According to MACE-MPA-0+D3(BJ) (machine-learned potential), HfSiC2 (P3m1) has a formation enthalpy of -0.08 eV atom⁻¹.

According to DFT (PBEsol), a neutral vacancy on the lead sublattice in PbF2 (R-3m) (biaxial ε∥ = -3% on (111), 24 atoms/cell) has a mean radial displacement of the defect's first coordination shell (positive outward) of 0.389 angstrom and a greatest distance moved by any host atom of 0.408 angstrom.

According to DFT (PBEsol), the (110) surface of L10 NiPt (P4/mmm) (5.7 Å film) has a mean nearest-neighbour (NN) spacing of 2.559 angstrom, a film thickness t from the outermost nuclear positions of 3.714 angstrom and a shortest nearest-neighbor distance of 2.542 angstrom.

At the DFT (PBEsol) level, the Al2O3(11-20) surface (R3m) (9.0-Å-thick slab) shows an ionization potential of 6.74 eV.

According to PET-OMat-S (machine-learned potential), Cd5ZnP2Bi2 (Cmmm) has a cell volume per atom of 29.1 A^3/atom.

At the MACE-MPA-0 (machine-learned potential) level, a neutral Li interstitial in Sn4Ge5Si5 (P1) (28-atom cell, from the pure elements) shows a formation energy E_f of -0.21 eV.

At the DFT-LDA level, a gallium atom occupying a cadmium lattice site in CdAl2Te4 (I41/amd) (substitution level 1/4) (remark: doubtful) shows a total spin magnetic moment of the cell of 0.000 Bohr magnetons and a highest spin magnetic moment among all atomic sites of 0.000 Bohr magnetons.

At the r2SCAN meta-GGA level, the (101) surface of SrRh2Ge2 (I4/mmm) (3.9 Å film) shows a work function φ of 4.55 eV.

At the DFT-LDA level, the L12 PtNi3(111) surface (Pm-3m) (4.2-Å-thick slab) shows a work function φ of 5.47 eV.

At the PW91 level, La2Ni2Ga3Al (Cmmm) shows an electronic DOS in a window of about ±0.2 eV centered on the Fermi energy of 0.748 states/eV per atom.

According to r2SCAN meta-GGA, Sc3TiN4 (Pm-3m) has an electronic DOS in a window of about ±0.4 eV centered on the Fermi energy of 0.168 states/eV per atom.

At the DFT (PBE) level, Zn8S6SeTe (Cm) shows a cell volume per atom of 21.8 A^3/atom.

According to DFT-LDA, the BeZnO2(11-20) surface (P3m1) (4.5-Å-thick slab) has an ionization potential of 6.56 eV.

According to DFT (PBE), NbSSe (P63mc) (remark: doubtful: it includes the strain energy of another functional's geometry) has a formation enthalpy of -0.95 eV atom⁻¹.

According to r2SCAN meta-GGA, the KInS2(11-20) surface (R-3m) (3.9-Å-thick slab) has a γ_surf of 0.20 J m-2.

At the DFT (PBEsol) level, the (11-20) surface of GaAl2Sb3 (P3m1) (4.3 Å film) shows a γ_surf of 0.52 J m-2.

At the DFT (PBE) level, Be2Ge2AsP3 (Pm) shows a cell volume per atom of 18.5 A^3/atom.

According to r2SCAN meta-GGA, the (001) surface of rock-salt ThN (Fm-3m) (12.8 Å film) has a γ_surf of 1.30 J m-2.

At the r2SCAN meta-GGA level, a neutral vacancy on the nitrogen sublattice (next to 6 V) in WV6N7 (R-3) (28-atom supercell, referenced to the pure elements) shows a formation energy E_f of 0.89 eV.

At the SCAN level, a neutral Ru vacancy in NbRu2Al (Fm-3m) (32-atom cell) shows an electronic DOS in a window of about ±0.4 eV centered on the Fermi energy of 0.287 states/eV per atom.

At the PET-OMat-S (machine-learned potential) level, the orthorhombic Cu2GeSe3(100) surface (8.1-Å-thick slab) shows a γ_surf of 0.27 J m-2.

According to revTPSS, the In2AlP2As(11-20) surface (P3m1) (8.3-Å-thick slab) (remark: doubtful: it includes the strain energy of another functional's geometry) has a γ_surf of 0.55 J m-2.

At the DFT (PBEsol) level, Te substituting for S (site 1 of 4) in KCrAs2S7 (C2) (1 in 21) shows a unit-cell edge length a of 9.026 angstrom, a lattice constant b of 9.652 angstrom, a lattice constant c of 6.537 angstrom, a doped-site bond distance d_avg, averaged over the 2 nearest neighbours of 2.644 angstrom and a change in cell volume per atom of 3.081 %.

At the GLLB-SC level, a two-dimensional crystal of SnGeSe2 (P21/m) (N = 2 layers) shows a calculated E_gap of 1.21 eV.